DFT results

| compound | space group | case | method | remark | result |
|---|---|---|---|---|---|
| MoCo3Si5 | I-4m2 | point defect Mo_Si^{0} (site 3 of 3), supercell size: 36 atoms | HSE06 | - | density of states within about 0.4 eV of the Fermi energy 0.185 states/eV per atom |
| HfZr2Rh2NiAl3 | Cm | - | N12-SX | - | density of states within about 0.4 eV of the Fermi energy 0.387 states/eV per atom |
| Bi3Te4 | Cmmm | - | MVS | - | density of states within about 0.4 eV of the Fermi energy 0.384 states/eV per atom |
| PtNi2Cu3Al6 | Fmm2 | - | r2SCAN | - | density of states within about 0.4 eV of the Fermi energy 0.230 states/eV per atom |
| IrFe6Ru2 | Immm | - | PBEsol | doubtful | density of states within about 0.4 eV of the Fermi energy 1.296 states/eV per atom; spin polarization near the Fermi level -10.93 %; maximum local spin moment 1.618 μ_B; alloy formation enthalpy from the I4/mmm parent compounds IrRu8 and IrFe8 18.71 meV per atom |
| MnFe5Ni4 | P4/mmm | point defect Co_Ni (next to 4 Fe, 4 Mn and 4 Ni), 12.5% Co substitution | TASK | - | density of states within about 0.4 eV of the Fermi energy 0.625 states/eV per atom; spin polarization near the Fermi level -60.01 %; net spin magnetic moment per cell 41.4 μ_B; maximum local spin moment 3.513 μ_B |
| Ti2Ni-type Hf2Rh | - | point defect Ta_Hf (6-fold site), on 1 of 16 sublattice sites | r2SCAN+SOC | - | density of states within about 0.4 eV of the Fermi energy 0.829 states/eV per atom |
| PdNi2Ge2 | P1 | - | LDA | - | density of states within about 0.4 eV of the Fermi energy 0.433 states/eV per atom |